PBE0-D3(BJ)//ωB97X-D3(BJ) predicts that the gas-phase abstraction Ir(MeCp)(chd) + OH → Ir(cyclo[CH2CHCHCHCHCH])(MeCp) + H2O (chd: 1,3-cyclohexadiene) (remark: the same calculation in ωB97M-V missed its lab check on transition metals' reaction enthalpies) has a 298 K reaction enthalpy of -117.1 kJ/mol.